{"formula": "ZnPtAgGa", "sg": "F-43m", "xc": "PBEsol", "average DOS within approximately ±0.2 eV of the Fermi level [states/eV per atom]": 0.322, "average Fermi velocity [10⁵ m/s]": 10.17}
{"formula": "Ti3Pt", "sg": "Pm-3n", "xc": "r2SCAN", "average DOS within approximately ±0.2 eV of the Fermi level [states/eV per atom]": 1.167}
{"formula": "PbGeSe3", "sg": "R3m", "case": "on the lattice of PbSiSe3", "xc": "LDA (VWN)", "average DOS within approximately ±0.2 eV of the Fermi level [states/eV per atom]": 0.328}
{"formula": "WTaSe2Te2", "sg": "P-6m2", "xc": "r2SCAN", "average DOS within approximately ±0.2 eV of the Fermi level [states/eV per atom]": 0.498}